DFT results

Y4Mg5In [C2/m] by r²SCAN (remark: metallic, and in good metals electrons carry most of the heat) → bulk/shear modulus ratio 1.63, v_l 4.73 km/s, transverse elastic wave velocity v_t 2.75 km/s, v_m 3.05 km/s, T_D 305 K, minimum lattice thermal conductivity 0.64 W/(m·K)
Ti2Ir2Sn [P4/mbm] by r²SCAN (remark: metallic, and in good metals electrons carry most of the heat) → bulk/shear modulus ratio 2.60, v_l 4.91 km/s, transverse elastic wave velocity v_t 2.48 km/s, v_m 2.78 km/s, T_D 324 K, minimum lattice thermal conductivity 0.84 W/(m·K)
Zr₂TiNbO [P4/mmm, No. 123] by r²SCAN (remark: metallic, and in good metals electrons carry most of the heat) → bulk/shear modulus ratio 2.23, v_l 6.04 km/s, transverse elastic wave velocity v_t 3.20 km/s, v_m 3.58 km/s, T_D 416 K, minimum lattice thermal conductivity 1.1 W/(m·K)
SrAuCrTe₃ [P2₁/m, No. 11] by r2SCAN+rVV10 → bulk/shear modulus ratio 2.21, v_l 3.07 km/s, transverse elastic wave velocity v_t 1.63 km/s, v_m 1.82 km/s, T_D 181 K, minimum lattice thermal conductivity 0.39 W/(m·K)
IrPt₅ [Cmmm, No. 65] by r²SCAN (remark: metallic, and in good metals electrons carry most of the heat) → bulk/shear modulus ratio 3.63, v_l 4.28 km/s, transverse elastic wave velocity v_t 1.92 km/s, v_m 2.17 km/s, T_D 261 K, minimum lattice thermal conductivity 0.74 W/(m·K)
AlMo₄S₈ [R3m, No. 160] by r²SCAN → bulk/shear modulus ratio 1.80, v_l 6.02 km/s, transverse elastic wave velocity v_t 3.40 km/s, v_m 3.78 km/s, T_D 429 K, minimum lattice thermal conductivity 1.0 W/(m·K)
Pr₅Ru₁₉P₁₂ [P-62m, No. 189] by r²SCAN (remark: metallic, and in good metals electrons carry most of the heat) → bulk/shear modulus ratio 2.22, v_l 6.13 km/s, transverse elastic wave velocity v_t 3.25 km/s, v_m 3.64 km/s, T_D 436 K, minimum lattice thermal conductivity 1.1 W/(m·K)
Ta₂RhAu [Pmmm, No. 47] by r²SCAN (remark: metallic, and in good metals electrons carry most of the heat) → bulk/shear modulus ratio 2.77, v_l 4.54 km/s, transverse elastic wave velocity v_t 2.24 km/s, v_m 2.52 km/s, T_D 295 K, minimum lattice thermal conductivity 0.78 W/(m·K)
Y₂PtAg [Pmc2₁, No. 26] by r²SCAN (remark: metallic, and in good metals electrons carry most of the heat) → bulk/shear modulus ratio 3.15, v_l 3.85 km/s, transverse elastic wave velocity v_t 1.82 km/s, v_m 2.05 km/s, T_D 214 K, minimum lattice thermal conductivity 0.51 W/(m·K)
TeO₃ [Pnna, No. 52] by r²SCAN → bulk/shear modulus ratio 1.82, v_l 5.18 km/s, transverse elastic wave velocity v_t 2.92 km/s, v_m 3.24 km/s, T_D 411 K, minimum lattice thermal conductivity 1.1 W/(m·K)
C₁₆H₁₅NO₂ [P-1, No. 2] by r2SCAN+rVV10 → bulk/shear modulus ratio 2.36, v_l 3.46 km/s, transverse elastic wave velocity v_t 1.80 km/s, v_m 2.01 km/s, T_D 286 K, minimum lattice thermal conductivity 0.89 W/(m·K)
Ti₁₃S₂₄ [P-1, No. 2] by r²SCAN (remark: metallic, and in good metals electrons carry most of the heat) → bulk/shear modulus ratio 1.30, v_l 5.38 km/s, transverse elastic wave velocity v_t 3.31 km/s, v_m 3.66 km/s, T_D 406 K, minimum lattice thermal conductivity 0.93 W/(m·K)
SrBi₂O₄ [I4₁, No. 80] by r²SCAN → bulk/shear modulus ratio 3.33, v_l 3.19 km/s, transverse elastic wave velocity v_t 1.48 km/s, v_m 1.66 km/s, T_D 186 K, minimum lattice thermal conductivity 0.48 W/(m·K)
CaNb₂O₆ [C2/m, No. 12] by r²SCAN → bulk/shear modulus ratio 1.98, v_l 6.31 km/s, transverse elastic wave velocity v_t 3.46 km/s, v_m 3.86 km/s, T_D 480 K, minimum lattice thermal conductivity 1.3 W/(m·K)
ordered SnSe₀.₂₅S₀.₇₅ [Pm, No. 6] by r2SCAN+rVV10 → bulk/shear modulus ratio 1.52, v_l 3.36 km/s, transverse elastic wave velocity v_t 1.99 km/s, v_m 2.21 km/s, T_D 224 K, minimum lattice thermal conductivity 0.47 W/(m·K)
Ti₃Co₂In₃ [P-62m, No. 189] by r²SCAN (remark: metallic, and in good metals electrons carry most of the heat) → bulk/shear modulus ratio 1.66, v_l 5.39 km/s, transverse elastic wave velocity v_t 3.11 km/s, v_m 3.46 km/s, T_D 403 K, minimum lattice thermal conductivity 0.99 W/(m·K)
CaNiP2O7 [P21/c] by r2SCAN+U → bulk/shear modulus ratio 1.95, v_l 7.26 km/s, transverse elastic wave velocity v_t 4.00 km/s, v_m 4.46 km/s, T_D 589 K, minimum lattice thermal conductivity 1.7 W/(m·K)
LaPtZnGe₂ [P4/nmm, No. 129] by r²SCAN (remark: metallic, and in good metals electrons carry most of the heat) → bulk/shear modulus ratio 2.26, v_l 4.21 km/s, transverse elastic wave velocity v_t 2.22 km/s, v_m 2.48 km/s, T_D 273 K, minimum lattice thermal conductivity 0.66 W/(m·K)
FeRu₅Al₄ [P4/mmm, No. 123] by r²SCAN (remark: metallic, and in good metals electrons carry most of the heat) → bulk/shear modulus ratio 1.87, v_l 6.75 km/s, transverse elastic wave velocity v_t 3.77 km/s, v_m 4.20 km/s, T_D 529 K, minimum lattice thermal conductivity 1.4 W/(m·K)
MgPd₆As₄ [P-6m2, No. 187] by r²SCAN (remark: metallic, and in good metals electrons carry most of the heat) → bulk/shear modulus ratio 8.95, v_l 4.22 km/s, transverse elastic wave velocity v_t 1.31 km/s, v_m 1.50 km/s, T_D 175 K, minimum lattice thermal conductivity 0.59 W/(m·K)
Sc₂FeCo₅B₂ [P4/mbm, No. 127] by r²SCAN (remark: metallic, and in good metals electrons carry most of the heat) → bulk/shear modulus ratio 1.54, v_l 7.17 km/s, transverse elastic wave velocity v_t 4.23 km/s, v_m 4.69 km/s, T_D 626 K, minimum lattice thermal conductivity 1.8 W/(m·K)
Fe5Si3 [Cmmm] by r²SCAN (remark: metallic, and in good metals electrons carry most of the heat) → bulk/shear modulus ratio 1.63, v_l 7.94 km/s, transverse elastic wave velocity v_t 4.61 km/s, v_m 5.12 km/s, T_D 698 K, minimum lattice thermal conductivity 2.0 W/(m·K); vs observed: Fe5Si3 (P63/mcm): Debye temperature 418 K
RhPt12In3 [P4/mmm] by r²SCAN (remark: metallic, and in good metals electrons carry most of the heat) → bulk/shear modulus ratio 3.44, v_l 4.17 km/s, transverse elastic wave velocity v_t 1.91 km/s, v_m 2.15 km/s, T_D 255 K, minimum lattice thermal conductivity 0.70 W/(m·K)
Ca₂GaMoO₆ [P2₁/c, No. 14] by r2SCAN+U → bulk/shear modulus ratio 2.07, v_l 7.67 km/s, transverse elastic wave velocity v_t 4.16 km/s, v_m 4.64 km/s, T_D 615 K, minimum lattice thermal conductivity 1.8 W/(m·K)